As1 Ba6 H6 Mg6 P5 (P31m) by HSE06 hybrid DFT → calculated band gap 2.58 eV
Ga2 S2 Te1 (I41md) by r2SCAN meta-GGA → lattice constant a 7.137 Å, lattice constant c 10.23 Å
Sc5Ag4In (P4/mmm), neutral Ag vacancy (site 2 of 2), 40-atom cell, from the pure elements by PET-OMat-S (machine-learned potential) → defect formation energy 1.46 eV
(101) tetragonal tungstic oxide surface (P4/ncc), 11.0 Å thick layer by DFT-LDA (remark: doubtful: it includes the strain energy of another functional's geometry) → surface energy 2.51 J/m2
rhombohedral molybdenum diboride, Zn on the Mo site, 1 of 8 replaced by r2SCAN meta-GGA → lattice constant a 3.009 Å, lattice constant c 21.00 Å, mean distance from the doped site to its 10 nearest neighbours 2.399 Å, change in volume per atom 0.311 %
Mo5Ag2 (I4/mmm) by HSE06 hybrid DFT → energy of formation 0.35 eV/atom
Ca1 Ge2 Ni1 Si1 (I4mm) by HSE06 hybrid DFT → calculated band gap 0.00 eV
CdHg2S3 (cadmium mercury sulfide) (Cmc21) by DFT (PBEsol) → energy of formation -0.34 eV/atom
Ge23 Se1 (P1), close dopant pair by r2SCAN meta-GGA (remark: doubtful: the cells may differ in a second way, such as a distortion that only some of them made, so their differences needn't come from the stated change) → interaction energy of the pair (negative for attraction) -1.003 eV
intermetallic Co3Cu4 (R3m) by r2SCAN meta-GGA → density of states within about 0.4 eV of the Fermi level 0.536 states/eV per atom, spin polarisation near the Fermi level -49.74 %, largest spin moment on one atom 1.848 μB
intermetallic NbRu2NiAl2 (Amm2), Ga on the Al site (next to 4 Al, 2 Nb, 4 Ni and 4 Ru), 25% Ga doping by BEEF-vdW → density of states within about 0.4 eV of the Fermi level 0.593 states/eV per atom
KRhTe2 (potassium rhodium telluride) (R-3m), neutral O interstitial, supercell of 28 atoms by r2SCAN meta-GGA → calculated widest gap near the Fermi level 0.779 eV, calculated gap between filled and empty levels 0.779 eV